rev-vdW-DF2 gives the reaction cyclo[C(CH2)CHCHCHCH]* → cyclo[C(CH)CHCHCHCH]* + H* on Rh(211) (remark: this method missed its lab check) an E_a from the adsorbed reactant of 0.77 eV and a TS energy vs. gas-phase reactant of -2.95 eV. HSE06//r2SCAN+rVV10 predicts that the reaction O(surface) + 2 HF(g) → 2 F(surface) + H2O(g) on F-substituted a-InGaZnO4 (initially bare, 6.0 O nm⁻² replaced, 2 F for each) (1.16 nm² slab cell) (remark: not checked against measurements; one patch of a glass that a learned potential made) has an average ΔE of reaction over the coverage range from zero to the present coverage of -1.58 eV and a mean energy change of the reaction on going from 3.4 nm⁻² to this coverage of -1.34 eV. RPBE//rev-vdW-DF2 gives *SiBr3 → *SiBr2 + *Br on t-WSi2(112) (tetragonal phase, Si-terminated) (remark: not checked against measurements) a reaction energy for separately adsorbed reactants and products of -0.31 eV. HSE06 gives diffusion of the C_{Si}-V_{Si} complex in silicon (Si) (path: the lowest for long-range travel, charge 0) (remark: a change of spin could lower the barrier; a rival form or path lies close; the same calculation in r2SCAN missed its lab check) an activation volume for migration (positive when the barrier increases with pressure) of 3.0 Å^3, a lowest slope of migration energy vs. tensile biaxial strain in the (001) plane among hop orientations of -138 meV/%, a biaxial strain sensitivity of the activation energy for migration, (001) plane, tension positive, signed maximum over orientations of 51 meV/%, a smallest signed change in migration barrier per unit tensile strain over all orientations, uniaxial stress along [110] of -153 meV/% and a max. dE_m/dε over orientations (uniaxial stress ∥ [110], tensile ε > 0) of 43 meV/%. HSE06+D3(BJ)//r2SCAN+rVV10 predicts that Al_6/ML-MoS2 (ML = monolayer) (unreacted on the surface) (remark: the same calculation in r2SCAN+rVV10 missed its lab check; a larger cell may hold a lower, longer shape) has an energy of the heaped or upright form less the flat-lying form of -0.36 eV. LAK on r2SCAN geometries predicts that an O atom (bonded to 2 Ga and 1 Zn; 2.62 Å from the defect) at an O vacancy (charge 0; the missing O was bonded to 2 In and 1 Ga; nearest metals Ga at 1.4 Å, In at 1.8 Å, In at 2.3 Å, Zn at 2.7 Å and Zn at 3.4 Å) in amorphous In-Ga-Zn-O (In:Ga:Zn = 4:2:3) (remark: such values missed their lab check; a learned potential made the glass) has a ¹⁷O quadrupole coupling C_Q (eQV_zz/h) of 2.85 MHz. HSE06-D3(BJ)//r2SCAN+rVV10 gives bis(cyclopentadienyl)cobalt adsorbed on amorphous SiO2 with 4.1 OH per nm² (1.45 nm² cell) (remark: not checked against measurements; one patch of a glass that a learned potential made; the slab has a lower form) a molecular adsorption energy, E(surface + molecule) − E(surface) − E(molecule) of -0.98 eV. HSE06 on r2SCAN geometries predicts that an O atom (bonded to 1 In and 3 Zn at 1.87 to 2.17 Å) in amorphous In-Ga-Zn-O (In:Ga:Zn = 2:1:2) (no defects, quench #2) (remark: such values missed their lab check; a learned potential made the glass) has a ¹⁷O quadrupole coupling C_Q (eQV_zz/h) of 1.80 MHz. HSE06 + Boltzmann transport with a constant mean free path gives rhodium silicide (RhSi) (#62) (after r2SCAN structural relaxation, unit cell with b < a < c) (remark: the same calculation in r2SCAN missed its lab check; the mean Hall coefficient's sign depends on the scattering that is assumed; so anisotropic that a polycrystal's value can lie far from the mean) a low-field Hall coefficient R_0 for H ∥ a at T = 295 K of -0.114 ×10⁻¹⁰ m³/C, an ordinary Hall coefficient for B ∥ b and ω_cτ ≪ 1 at 295 K (R_H < 0 for electrons) of 8.01 ×10⁻¹⁰ m³/C, an ordinary part of the weak-field Hall coefficient at 295 K for H//c (R_H < 0 if electron-like) of -8.75 ×10⁻¹⁰ m³/C and a direction-averaged ordinary low-field Hall coefficient R_H at 295 K (negative for electrons) of -0.286 ×10⁻¹⁰ m³/C. r2SCAN-D4//ωB97X-D3(BJ) predicts that the gas-phase dissociative ionization e⁻ + SH(NMe2) → S(NMe2)⁺ + H + 2 e⁻ (remark: not checked against measurements) has a thermochemical threshold at 0 K of 10.58 eV. harmonic transition-state theory on rev-vdW-DF2 gives the elementary step BNB* + * → BN* + B* on Ir(111) (remark: this method missed its lab check on barriers) a 200 °C forward rate constant, log10(k/s⁻¹) of -4.3, a 300 °C forward rate constant, log10(k/s⁻¹) of -1.3, a 400 °C forward rate constant, log10(k/s⁻¹) of 0.9 and a log10(k_rev/s⁻¹) at 300 °C, per site at unit coverages of 6.9. harmonic transition-state theory on r2SCAN+rVV10//rev-vdW-DF2 predicts that H2O_ads + O_ads → 2 OH_ads on the (111) surface of copper (remark: the same calculation in rev-vdW-DF2 missed its lab check on barriers; a lower minimum lies just before the saddle) has a lg(k_f/s⁻¹) at 200 °C, site-normalised, unit coverages of 13.0, a lg(k_f/s⁻¹) at 300 °C, site-normalised, unit coverages of 13.1 and a lg(k_f/s⁻¹) at 400 °C, site-normalised, unit coverages of 13.0.